First-principles data

Task: estimate the r2SCAN meta-GGA result for a Zn atom (bonded to 3 O; to 4 O without the defect; 3.22 Å from the defect) at an O vacancy (charge 0; the missing O was bonded to 1 In, 1 Ga and 1 Zn; nearest metals Zn at 1.5 Å, Ga at 1.7 Å, In at 2.7 Å, Zn at 3.2 Å and Zn at 3.4 Å) in amorphous In-Ga-Zn-O (In:Ga:Zn = 5:1:6) (remark: not checked against measurements; a learned potential made the glass; it may ionize in a larger cell; with the core hole its sign may differ).
Answer: initial-state ΔBE(Zn 1s) vs. the Zn mean in the defect-free film 0.64 eV and initial-state Zn 1s core-level shift (CLS) from the same atom's binding energy in the pristine structure 0.21 eV

Q: What does r2SCAN+rVV10 give for the reaction MoCp2H2 → C10H11Mo* + H* (by C-H scission; MoCp2H2 = bis(cyclopentadienyl)dihydridomolybdenum) on clean (0001) surface of ruthenium (1.01 nm² surface unit cell) (remark: this method missed its lab check on barriers; crowded by its periodic images; the adsorbed molecule has a nearly broken bond)?
A: The ETS − EIS, with the adsorbed state as initial state (IS) is 0.89 eV.